Computed values

Crystal; Space group; Case; Method; Result; measured
BaYMgO5B; P4bm, No. 100; start: r²SCAN; G0W0@r2SCAN; "minimum direct gap from r²SCAN-based G₀W₀ 6.29 eV; G₀W₀/r²SCAN gap difference E_g(direct) − E_g(fundamental) 0.00 eV"; -
Co2FeTi; Fm-3m, No. 225; -; r2SCAN; cell volume per atom 12 Å³/atom; -
FeLiO2; P-4n2, No. 118; -; r2SCAN+U; enthalpy of formation -1.9 eV per atom; FeLiO2 (cubic, Fm-3m): formation enthalpy -769 kJ/mol (298 K)
MnO; P4_2/mnm, No. 136; -; r2SCAN+U; "largest local moment 3.99 μB; magnetisation μ_0M 0.00 T; energy by which FM order is favored over the best competing order -126 meV per magnetic atom"; MnO (Fm-3m): ordered moment 4.58 μB (for Mn)
MnLaSiF; P4/mmm, No. 123; -; r2SCAN; "ε_misfit on Fe(001) (best match with symmetry retained) 1.4 %; area of the smallest cell lattice-matched to iron (001) to within 2% 16 Å²; in-plane strain for the best simple symmetry-conserving match to the iron (001) substrate 1.4 %; in-plane strain for the best simple epitaxial match to the iron (001) substrate 1.4 %"; -
Ac2BaO4; I-42d, No. 122; -; PBE; magnetic moment per atom 0.0 Bohr magnetons per atom; -
ordered MnAs0.5P0.5; R3m, No. 160; -; r2SCAN; "ρ_calc 4.26 g cm⁻³; energy above the convex hull of competing phases 308 meV/atom; cohesive energy 3.37 eV per atom; Fermi-level density of states 0.45 per eV per atom"; -
MnNdSiH; P4/nmm, No. 129; -; r2SCAN; "ρ_calc 5.84 g cm⁻³; energy above the convex hull of competing phases -25 meV/atom; Fermi-level density of states 0.03 per eV per atom"; -
L21 AlMnCo2; -; -; r2SCAN; in-plane strain for the best simple symmetry-conserving match to the germanium (001) substrate 0.2 %; -
IrMn2Te; P4/nmm, No. 129; -; r2SCAN; "ε_misfit on Fe(001) (best match with symmetry retained) 1.5 %; area of the smallest cell lattice-matched to iron (001) to within 2% 16 Å²; in-plane strain for the best simple epitaxial match to the iron (001) substrate 1.5 %"; -
CuAu-I-type PdMn; -; -; r2SCAN; "ρ_calc 9.12 g cm⁻³; energy above the convex hull of competing phases -82 meV/atom; cohesive energy 4.21 eV per atom; Fermi-level density of states 0.11 per eV per atom"; -
VCrO3; R3c, No. 161; -; r2SCAN+U; cell volume per atom 10 Å³/atom; -
MgBa2O2Cl2; I4/mmm, No. 139; -; HSE06; theoretical energy band gap 4.8 eV; -
rhombohedral LaFeO3; R-3c; -; r2SCAN; in-plane strain for the best simple symmetry-conserving match to the nickel (111) substrate 11.9 %; -
FeMnLaO6; P312, No. 149; -; r2SCAN+U; ρ_calc 5.24 g cm⁻³; -
ZnYAsO; R-3m, No. 166; -; r2SCAN; cell volume per atom 17 Å³/atom; -